Calculated properties

* Ti3CoNi2 (space group P4/mmm): DFT-r2SCAN imaginary dielectric function ε_2 (interband only) at 0.5 eV 60, imaginary dielectric function ε_2 (interband only) at 0.75 eV 42, imaginary dielectric function ε_2 (interband only) at 1 eV 25, imaginary dielectric function ε_2 (interband only) at 1.25 eV 18, imaginary dielectric function ε_2 (interband only) at 1.5 eV 15, imaginary dielectric function ε_2 (interband only) at 2 eV 11
* Ca3AgSn3Bi2 (space group P-62m): r²SCAN+rVV10 imaginary dielectric function ε_2 (interband only) at 0.5 eV 45, imaginary dielectric function ε_2 (interband only) at 0.75 eV 28, imaginary dielectric function ε_2 (interband only) at 1 eV 27, imaginary dielectric function ε_2 (interband only) at 1.25 eV 22, imaginary dielectric function ε_2 (interband only) at 1.5 eV 16, imaginary dielectric function ε_2 (interband only) at 2 eV 14
* MgZr6N (space group P-1): DFT-r2SCAN imaginary dielectric function ε_2 (interband only) at 0.5 eV 67, imaginary dielectric function ε_2 (interband only) at 0.75 eV 53, imaginary dielectric function ε_2 (interband only) at 1 eV 41, imaginary dielectric function ε_2 (interband only) at 1.25 eV 33, imaginary dielectric function ε_2 (interband only) at 1.5 eV 27, imaginary dielectric function ε_2 (interband only) at 2 eV 20
* Au3Zn2In2 (space group C2/m): DFT-r2SCAN imaginary dielectric function ε_2 (interband only) at 0.5 eV 83, imaginary dielectric function ε_2 (interband only) at 0.75 eV 54, imaginary dielectric function ε_2 (interband only) at 1 eV 43, imaginary dielectric function ε_2 (interband only) at 1.25 eV 32, imaginary dielectric function ε_2 (interband only) at 1.5 eV 23, imaginary dielectric function ε_2 (interband only) at 2 eV 15
* Zr12In3Al (space group P4/mmm): DFT-r2SCAN imaginary dielectric function ε_2 (interband only) at 3 eV 15, imaginary dielectric function ε_2 (interband only) at 5 eV 5.1
* Ni2HfAl (space group P6_3/mmc): DFT-r2SCAN imaginary dielectric function ε_2 (interband only) at 0.5 eV 21, imaginary dielectric function ε_2 (interband only) at 0.75 eV 27, imaginary dielectric function ε_2 (interband only) at 1 eV 27, imaginary dielectric function ε_2 (interband only) at 1.25 eV 20, imaginary dielectric function ε_2 (interband only) at 1.5 eV 16, imaginary dielectric function ε_2 (interband only) at 2 eV 12
* CaRh2Ge2 (space group P4/nmm): DFT-r2SCAN imaginary dielectric function ε_2 (interband only) at 3 eV 7.8, imaginary dielectric function ε_2 (interband only) at 5 eV 6.2
* Ca3Mg2Al (space group Cmmm): DFT-r2SCAN imaginary dielectric function ε_2 (interband only) at 0.5 eV 102, imaginary dielectric function ε_2 (interband only) at 0.75 eV 30, imaginary dielectric function ε_2 (interband only) at 1 eV 12, imaginary dielectric function ε_2 (interband only) at 1.25 eV 11, imaginary dielectric function ε_2 (interband only) at 1.5 eV 13, imaginary dielectric function ε_2 (interband only) at 2 eV 12